Computed values

Ta4NiP in P4/mcc was studied in r2SCAN meta-GGA, where its phonon energy below which half of the resistivity at 77 K lies equals 14 meV. Within r2SCAN meta-GGA, hexagonal SnAgLu in P-62m is found to have a phonon energy below which half of the resistivity at 77 K lies of 9.0 meV. orthorhombic AuCa in Cmcm was studied in r2SCAN meta-GGA, where its phonon energy below which half of the resistivity at 77 K lies equals 7.2 meV. antiperovskite SnSc3C was studied in r2SCAN meta-GGA, where its phonon energy below which half of the resistivity at 77 K lies equals 24 meV. Within r2SCAN meta-GGA, orthorhombic V3CP in Cmcm is found to have a phonon energy below which half of the resistivity at 77 K lies of 22 meV. hexagonal In3Au2RhMg3 in P-62m was studied in PBEsol + spin-orbit coupling, where its phonon energy below which half of the resistivity at 77 K lies equals 6.3 meV. orthorhombic ScTeS in Cmcm was studied in r2SCAN meta-GGA, where its phonon energy below which half of the resistivity at 77 K lies equals 14 meV. Within r2SCAN meta-GGA, tetragonal Pd4Se in P-421c is found to have a phonon energy below which half of the resistivity at 77 K lies of 10 meV. Within r2SCAN meta-GGA, orthorhombic NiNbAs2 in Pnma is found to have a phonon energy below which half of the resistivity at 77 K lies of 16 meV. tetragonal Al4CoSc2Si2 in I4/mmm was studied in r2SCAN meta-GGA, where its phonon energy below which half of the resistivity at 77 K lies equals 23 meV. hexagonal In3AgRh2Y3 in P-62m was studied in r2SCAN meta-GGA, where its phonon energy below which half of the resistivity at 77 K lies equals 10 meV. Within r2SCAN meta-GGA, Nb2MoSn in P42/mmc is found to have a phonon energy below which half of the resistivity at 77 K lies of 19 meV. orthorhombic Ga2NiCa in Cmcm was studied in r2SCAN meta-GGA, where its phonon energy below which half of the resistivity at 77 K lies equals 13 meV. Within r2SCAN meta-GGA, LuAgSi in P-62m is found to have a phonon energy below which half of the resistivity at 77 K lies of 12 meV. Within r2SCAN meta-GGA, tetragonal CuHoSb2 in P4/nmm is found to have a phonon energy below which half of the resistivity at 77 K lies of 11 meV. rhombohedral CoV3Hf2 in R-3m was studied in r2SCAN meta-GGA, where its phonon energy below which half of the resistivity at 77 K lies equals 15 meV. orthorhombic Mo5Nb in Cmmm was studied in r2SCAN meta-GGA, where its phonon energy below which half of the resistivity at 77 K lies equals 23 meV. Ca2Cu in Pnma was studied in r2SCAN meta-GGA, where its phonon energy below which half of the resistivity at 77 K lies equals 10 meV. Within r2SCAN meta-GGA, orthorhombic Zn2Ca in Imma is found to have a phonon energy below which half of the resistivity at 77 K lies of 12 meV. tetragonal Pt5ScSi in P4/mmm was studied in PBEsol + spin-orbit coupling, where its phonon energy below which half of the resistivity at 77 K lies equals 12 meV. Within r2SCAN meta-GGA, orthorhombic AgSe2 in Pnnm is found to have a phonon energy below which half of the resistivity at 77 K lies of 7.9 meV. C15 Mg2Th was studied in PBEsol + spin-orbit coupling, where its phonon energy below which half of the resistivity at 77 K lies equals 6.9 meV. SrPdCd2 in Cmcm was studied in r2SCAN meta-GGA, where its phonon energy below which half of the resistivity at 77 K lies equals 8.7 meV. Within r2SCAN meta-GGA, hexagonal Cu4Zr3Si2 in P-62m is found to have a phonon energy below which half of the resistivity at 77 K lies of 17 meV.